Computed values

r²SCAN+rVV10 predicts that Sc₃InS₆ (R3, #146) has a V/N of 21.3 Å3/atom.